Calculated properties

Compound & System & Method & Remark & Mo 3d5/2 BE (vs. E$_{F}$, one-point calibration to experiment) [eV] & Mo 3d5/2 chemical shift referenced to the substrate's own Mo 3d5/2 line [eV] \\
\hline
uncovered (110) face of molybdenum & surface Mo atom (bonded to 10 Mo, and to Mo and Cl of the adsorbate; level with the adsorbate-free surface's top heavy atom; one of 3 alike) beside the adsorbed product of the step MoCl5 → MoCl4* + Cl*, adsorbed at a surface density of 0.89 × 10¹⁴ per cm² & RPBE ΔSCF on r²SCAN+rVV10 geometries & its lab check passed, but had no case like this; the product may have lower forms & 227.71 & -0.18 \\